Simulation summary

Task: estimate the VASP (PBE) result for the −1 charge state of NV in diamond at a lattice strain of (+1.25, +1.25, 0)%.
Answer: zero-field splitting D 2770 MHz and dipolar coupling b of ¹³C at C1 26.4 MHz

Q: What does VASP (PBE) give for the NV⁻ center in 3C-SiC with one side and one back Sn atom under (+2, +2, +2)% strain?
A: The zero-field splitting D is 1639 MHz, the contact coupling a of ¹³C at C1 is 87.9 MHz and the dipolar coupling b of ¹³C at C1 is 18.1 MHz.